DFT results

compound	space group	case	observed	functional	remark	mean electron effective mass [m_e]
Ge6SiO8	P63mc	-	-	PBE	doubtful	0.54
CdZn3O4	Cm	at 12 GPa	-	PBE	-	0.09
BaSrZr2O6	P4/mmm	under +6.75% shear between [100] and [001]	-	GLLB-SC	-	0.58
gamma-GaSe	R3m	-	GaSe (phase not stated): electron mass = 1.6 m_e (along c, indirect-gap conduction band minimum)	LDA	-	0.10
Ba3Si6N2O12	P-3	uniaxial strain ε = -1% along [1-100]	-	PBEsol	-	0.47
Mo4SeTe7	Pm	under biaxial strain of +3% in the (001) plane, other dimensions fixed	-	GLLB-SC	-	0.70
GeS	-	sheet, +2.4% biaxial strain in its plane	-	PBEsol	-	0.22
ZnSnO3	R32	P = 5 GPa	-	LDA+U	-	0.21
CaMgS2	Imma	-	-	LDA	-	0.26
CuAlAsCl	R3m	+2.4% biaxial strain in the (0001) plane, other dimensions held	-	PBEsol+U	-	0.19
perovskite BaZrS3	Pnma	+1.5% biaxial strain in the (010) plane	-	PBE	-	0.30
tetragonal BiOBr	P4/nmm	uniaxial strain ε = +1.5% along [100]	-	r2SCAN+D4	-	0.36
MgGeO2	P4mm	-	-	SCAN	-	0.56
2H-SiC	P63mc	+1.5% shear strain between [1-100] and [0001]	unstrained SiC (α, wurtzite, P63mc): electron mass = 0.6 m_e	GFN1-xTB (tight binding)	-	0.55
W2S3Te	P3m1	-	-	PBE+D3(BJ)	-	0.44
ZnGeN2	R3m	-	-	mBJ	doubtful: the gap is so narrow that the bands may be inverted	0.14
Ga5InAs6	P3m1	-	-	rSCAN	-	0.04
NaCrS2	C2/m	-	-	PBE	-	0.67
Sr6SiGeO2	Pmma	Pmma order with 67% unlike pairs	-	PBE	doubtful: the gap is so narrow that the bands may be inverted	0.10
Mg3GeO4	Cm	-	-	r2SCAN+rVV10	-	0.48
CuTe2I	P21/c	-	-	LDA	-	0.46
MgCd2ZnO4	Pm	-	-	PBE+D4	-	0.15
As2S2Te	I41md	-	-	r2SCAN+D3(BJ)	doubtful	1.34
Al4P3As	Pm	+1.5% biaxial strain in the (100) plane, other dimensions held	-	PBEsol	doubtful	0.32
GaAlBP3	C2221	+1.5% shear strain between [010] and [001]	-	PBEsol	-	0.34
Ag3ScF2Cl4	I4/mmm	-	-	rSCAN	-	0.58
RbLiTa2O6	R32	P = 10 GPa	-	GLLB-SC	-	0.61
Sn6C5Ge	P31m	-	-	r2SCAN	-	0.06
KMgSb	P4/nmm	-	-	GLLB-SC	-	0.31
Pb2ZrTiO6	I4mm	-	-	GLLB-SC	doubtful	1.08
ZrO2	P42/nmc	-	-	PBE	-	0.81
LiBS2	P3m1	uniaxial strain ε = -2% along [0001]	-	rev-vdW-DF2	doubtful: the k-points may have missed a band edge, or a crossing of bands	0.42